DFT results

1. clean ($\bar{1}$11) surface of monoclinic HfO$_2$, one impact of a neutral 25 eV Br atom, incidence along the surface normal, lateral distance 0.80 Å to the O atom 1.2 Å below the top and 1.59 Å to the Hf atom 1.2 Å below the top, slab temperature 0 K, at peak projectile force: r²SCAN+rVV10 on r²SCAN geometries (remark: not checked against measurements; one trajectory, not a mean) potential energy relative to the slab at rest and the projectile at infinity 10.62 eV
2. bare amorphous Al$_2$O$_3$, one impact of a neutral 15 eV Ar atom, incident along the normal, aimed at a point 0.1 Å from the highest Al atom, on a line that passes 0.10 Å from Al 0.5 Å below the top and 1.69 Å from O at the top, slab at 0 K, at the moment of the greatest force on the projectile: r²SCAN+rVV10 on r²SCAN geometries (remark: not checked against measurements; one trajectory, not a mean; a learned potential made the glass) potential energy relative to the slab at rest and the projectile at infinity 8.30 eV
3. Br-passivated 2×1 Si(100) surface with each dimer atom capped by a single Br, one impact of a neutral 25 eV Kr atom, at the instant of maximum force on the projectile, normal incidence onto a 0 K slab, aimed 0.1 Å from the highest Si, flight line 0.77 Å from Br (2.1 Å above the top) and 0.10 Å from Si (at the top): r2SCAN (remark: not checked against measurements; one trajectory, not a mean) potential energy relative to the slab at rest and the projectile at infinity 11.62 eV
4. amorphous SiO$_2$ grafted with 4.1 Si-CH$_3$ per nm², one impact of a neutral 25 eV Ar atom, θ$_i$ = 0°, aim point 0.1 Å off the centre of the largest gap between the top atoms, impact parameters 1.83 Å to O (1.7 Å below the top) and 1.53 Å to O (2.5 Å below the top), T = 0 K, at the instant of maximum force on the projectile: r2SCAN (remark: not checked against measurements; one trajectory, not a mean; a learned potential made the glass) potential energy relative to the slab at rest and the projectile at infinity 11.81 eV
5. clean W(110) dosed with 14.2 F atoms per nm², one impact of a neutral 15 eV Ar atom, incident along the normal, on a line that passes 1.68 Å from F 1.6 Å above the top and 1.37 Å from F 1.3 Å above the top, slab at 0 K, at the moment of the greatest force on the projectile: PBEsol on r²SCAN geometries (remark: not checked against measurements; one trajectory, not a mean) potential energy relative to the slab at rest and the projectile at infinity 8.20 eV
6. (100) face of TiN with no adsorbed species, one impact of a neutral 25 eV Cl atom, perpendicular impact, aimed 1.08 Å laterally from a surface N at the very top and 1.12 Å from a Ti atom 0.2 Å beneath the top, 0 K slab, at the instant of greatest force on the projectile: RPBE on r²SCAN geometries (remark: not checked against measurements; one trajectory, not a mean) potential energy relative to the slab at rest and the projectile at infinity 11.87 eV
7. β-Si3N4(0001) with 6.0 NH2 and 6.0 NH per nm², after adding 2.7 HCl per nm², one impact of a neutral 25 eV Ar atom, incident along the normal, aimed at a point 0.1 Å from the highest Si atom, on a line that passes 1.66 Å from H 4.3 Å above the top and 1.73 Å from N 3.3 Å above the top, slab at 0 K, at the moment of the greatest force on the projectile: r²SCAN+rVV10 on r²SCAN geometries (remark: not checked against measurements; one trajectory, not a mean) potential energy relative to the slab at rest and the projectile at infinity 8.01 eV
8. chlorine-terminated Si$_{0.5}$Ge$_{0.5}$ (100) in the 2×1 reconstruction with singly capped dimer atoms, one impact of a neutral 25 eV H atom, at the instant of maximum force on the projectile, normal incidence onto a 0 K slab, aimed 0.1 Å from the highest Si, flight line 0.64 Å from Cl (1.9 Å above the top) and 0.10 Å from Si (at the top): RPBE on r²SCAN geometries (remark: not checked against measurements; one trajectory, not a mean) potential energy relative to the slab at rest and the projectile at infinity 9.33 eV